Calculated properties

Compound & Symmetry & Case & Functional & Remark & Result \\
\hline
Zr$_{3}$Cu$_{2}$Al & No. 123 & - & r2SCAN meta-GGA & - & elastic constant C$_{12}$ 81.0 GPa; elastic constant C$_{44}$ 56.2 GPa \\
CaCoAs2 & P4/nmm & - & r2SCAN + spin-orbit coupling & - & orbital moment per Co atom (M ∥ c) 0.046 Bohr magnetons \\
La2RhPt3Si4 & P-4m2 & - & r2SCAN meta-GGA & - & K$_{0}$ 152 GPa \\
Nb$_{9}$O$_{21}$(PO$_{4}$) & No. 82 & Ta$_{\mathrm{Nb}}$, Wyckoff site 2a, (x, y, z) = (0, 0, 0), atomic chemical potentials minimizing the defect formation energy & r2SCAN with HSE06 band edges & By its imaginary polar vibration the perfect crystal would distort at 0 K, and these numbers are for the undistorted form & defect formation energy at mid-gap -0.10 eV \\
P4/nmm WO3(001) on P4/nmm CaHBr(001) & - & - & r2SCAN+rVV10 with HSE06 band edges & - & valence band offset of WO$_{3}$ with respect to CaHBr -1.73 eV \\
C$_{18}$H$_{14}$AuCl$_{2}$PS & No. 2 & - & r2SCAN+rVV10 & - & main component V$_{zz}$ of the EFG tensor at Au 22.1 ×10²¹ V/m²; η of the EFG at Au 0.58; unsigned quadrupole coupling constant (QCC) of Au 292 MHz; highest nuclear quadrupole resonance frequency of gold 154 MHz \\
La6CuAu & I4/mmm & - & r2SCAN meta-GGA & - & unsigned quadrupole coupling constant (QCC) of Au 76.9 MHz; highest nuclear quadrupole resonance frequency of gold 38.5 MHz \\
HfMn$_{6}$Co$_{6}$ & No. 71 & - & r2SCAN + spin-orbit coupling & - & orbital magnetic moment of hafnium with spins along the b axis -0.058 Bohr magnetons; orbital moment per Hf atom (M ∥ c) -0.068 Bohr magnetons \\
Bi$_{2}$O$_{2}$S(011) on top of tetragonal PbTiO$_{3}$(100) & - & - & r2SCAN+rVV10 with HSE06 band edges & this method missed its lab check & conduction band offset of Bi$_{2}$O$_{2}$S with respect to PbTiO$_{3}$ -1.42 eV \\
GdMg2MnH8 & P-3m1, trigonal & - & r2SCAN + spin-orbit coupling & - & MAE density -1.52 MJ/m³; magneto-crystalline anisotropy energy E$_{MCA}$ -0.98 meV per magnetic atom \\
RhPd2In3 & P4/mmm & - & r2SCAN meta-GGA & - & shear modulus of elasticity 36.9 GPa; Young modulus 102 GPa; Poisson's ratio 0.38; elastic anisotropy index Aᵁ 3.0; Pugh's ratio B/G 3.90 \\
SrYAgTe$_{2}$S & No. 63 & - & HSE06 + spin-orbit coupling & - & undoped Seebeck coefficient at 600 K 4 μV/K \\
C15 NaPt2 & Fd-3m & - & r2SCAN meta-GGA & - & main component V$_{zz}$ of the EFG tensor at Pt -17.4 ×10²¹ V/m²; η of the EFG at Pt 0.00 \\
Rb4IrO6 & R-3c & 193Ir Mössbauer spectrum & r2SCAN meta-GGA & - & quadrupolar splitting for Ir 3.52 mm/s; main component V$_{zz}$ of the EFG tensor at Ir 22.7 ×10²¹ V/m²; η of the EFG at Ir 0.16 \\
MgCrN$_{2}$ & No. 194 & - & r2SCAN shifted to the HSE06 gap & - & direct absorption coefficient at 589 nm 18 per μm \\
La$_{2}$Y$_{3}$Sc & No. 15 & - & r2SCAN meta-GGA & - & unsigned quadrupole coupling constant (QCC) of Sc 3.46 MHz; highest nuclear quadrupole resonance frequency of scandium 0.701 MHz \\
VOBr & Pmmn & - & r2SCAN + spin-orbit coupling & - & MAE density 0.044 MJ/m³; magneto-crystalline anisotropy energy E$_{MCA}$ 0.015 meV per magnetic atom \\
natalyite (NaVSi$_{2}$O$_{6}$) & - & - & r2SCAN + spin-orbit coupling & - & MAE density 0.0059 MJ/m³; magneto-crystalline anisotropy energy E$_{MCA}$ 0.0039 meV per magnetic atom \\
NaCu$_{2}$PaCl$_{8}$ & No. 2 & - & r2SCAN+rVV10 shifted to the HSE06 gap & - & n(589 nm) 1.50; direct absorption coefficient at 589 nm 10 per μm \\
pyrochlore lanthanum hafnate & No. 227 & n-type carriers & HSE06 + spin-orbit coupling & - & highest power factor normalised by the relaxation time at room temperature 21 ×10¹⁰ W/(m K² s); highest power factor normalised by the relaxation time at 900 K 28 ×10¹⁰ W/(m K² s) \\
NiIrPt & No. 129 & - & r2SCAN meta-GGA & - & main component V$_{zz}$ of the EFG tensor at Ir 2.87 ×10²¹ V/m²; η of the EFG at Ir 0.00 \\
ordered ScHf$_{0.5}$Zr$_{2}$Ti$_{0.5}$ & No. 123 & - & r2SCAN meta-GGA & - & mean spins by Hirshfeld partitioning (Ti) 1.17 μB \\
monoclinic yttrium niobate & - & F$_{\mathrm{O}}$, 8f lattice site located at 0.16, 0.29, 0.66 & r2SCAN with HSE06 band edges & further charges may be stable & ΔE$_{b}$ (classical, nonradiative hole capture, q = 0) 2.98 eV \\
Sr$_{2}$Bi$_{2}$O$_{2}$Se$_{3}$ & No. 12 & - & r2SCAN shifted to the HSE06 gap + spin-orbit coupling & - & direct absorption coefficient at 589 nm 13 per μm \\
PdCu5Au2 & I4/mmm & 197Au Mössbauer spectrum & r2SCAN meta-GGA & - & quadrupolar splitting for Au -1.14 mm/s; main component V$_{zz}$ of the EFG tensor at Au -10.2 ×10²¹ V/m²; η of the EFG at Au 0.57 \\
Sr$_{3}$PtGa$_{3}$Ge$_{2}$ & No. 189 & - & r2SCAN meta-GGA & - & main component V$_{zz}$ of the EFG tensor at Pt -6.84 ×10²¹ V/m²; η of the EFG at Pt 0.00 \\
K$_{2}$EuCuCl$_{6}$ & No. 2 & - & r2SCAN+U+rVV10 & - & E$_{form}$ -1.97 eV/atom \\
NbV$_{2}$Ir$_{3}$ & No. 123 & - & r2SCAN + spin-orbit coupling & - & orbital magnetic moment of niobium with spins along the a axis -0.008 Bohr magnetons \\
Zn(0001)–ZrO$_{2}$(110) (polar orthorhombic hafnia structure) interface & - & - & r2SCAN+rVV10 & this method failed a lab check: a work of adhesion's change between two substrates & angle of contact 81 deg \\
NaSr$_{2}$AmTi$_{4}$O$_{12}$ & No. 111 & - & r2SCAN meta-GGA & - & average net Bader charge per Na atom 0.90 e; average net Bader charge per Sr atom 1.62 e; average net Bader charge per Am atom 2.13 e; average net Bader charge per Ti atom 2.34 e; average net Bader charge per O atom -1.30 e \\
HfVGa & I4/mmm & - & r2SCAN meta-GGA & The state that began with all its spins parallel has lost its moments, and lies 44 meV per spin above this order in r2SCAN, which is far less than parallel spins do in the model. So its spins don't follow the model, and none of these values can be relied on & θ$_{CW}$ -874 K \\
YAgO$_{2}$ & No. 194 & n-type carriers & HSE06 + spin-orbit coupling & - & peak relaxation-time-normalized power factor at 900 K with S at least 100 μV K⁻¹ in absolute value 20 ×10¹⁰ W/(m K² s) \\